Calculated properties

| crystal | symmetry | theory | result |
|---|---|---|---|
| Li6O4 | C2/m | r²SCAN | computed energy gap 3.29 eV |
| Sc2NiSbO6 | R-3 | r2SCAN+U+rVV10 | ΔEf -2.65 eV atom⁻¹ |
| VMn2F6 | P4_2/mnm | r2SCAN+U | largest atomic magnetic moment 4.26 μ_B; volume magnetization μ0M 0.00 T; lowest energy among non-FM spin configurations, referenced to FM -12 meV per magnetic atom |
| Cu3MgGeTc3O12 | R3 | r2SCAN+U | energy gain ΔE of the lowest spin order identified, collinear or noncollinear, vs. the candidate's own order 13.5 meV per magnetic atom; stabilisation energy of non-collinear magnetic order at fixed crystal structure 11.9 meV per magnetic atom; angle between the nearest non-collinear spins 121 deg; stabilisation energy of non-collinear magnetic order with respect to the lowest-energy collinear order 13.5 meV per magnetic atom; stabilisation energy of non-coplanar magnetic order with respect to the lowest-energy planar or collinear order 0.0 meV per magnetic atom; stabilization energy of the lowest collinear or noncollinear state relative to the ferromagnet 167 meV per magnetic atom |
| CrFeZnO4 | Imma | the RPA on the volume (on r2SCAN's orbitals) | RPA atomic volume 10.61 Å3/atom |
| LuB3O6 | Pca2_1 | r²SCAN | ΔEf -2.90 eV atom⁻¹ |
| K2CdSn | Cmcm | r²SCAN | V/N 37.9 Å3/atom |
| TiVMn2 | Fm-3m | r²SCAN | ΔEf -0.16 eV atom⁻¹ |